Cr2IrC (P63/mmc) by r2SCAN meta-GGA -> ΔEf -0.06 eV per atom
ScRuSn (Cmcm, #63) by r2SCAN meta-GGA -> avg. Bader charge (Sc) 1.47 e, avg. Bader charge (Ru) -1.08 e, avg. Bader charge (Sn) -0.39 e
RbKFeCl4 (P21, #4) by r2SCAN+U+rVV10 -> electron density-of-states effective mass 25 mₑ, effective density of states for electrons at T = 300 K 3.2e+21 cm^-3, energy separation to the next conduction band of the same spin 0.28 eV, effective mass of holes 21 mₑ, hole DOS mass mdh 11 mₑ, VB effective density of states at 300 K 9.4e+20 cm^-3
C16H18FNO2 (C2, #5) by r2SCAN+rVV10 -> mean atomic volume 9.4 Å3/atom